DFT results

Formula; Space group; System; Method; Remark; Result
monoclinic SnInAg5; C2/c; neutral vacant indium site, 28-atom cell, from the pure elements; hybrid DFT (HSE06); doubtful: it includes the strain energy of another functional's geometry; formation energy 1.0 eV
rhombohedral BiZn2SbO6; R-3; fluorine on the oxygen site, 1 in 18; DFT (r2SCAN); doubtful: a control may not isolate what it is meant to, or may not be quite as described; mean distance from the doped site to its 2 nearest neighbours 2.245 Å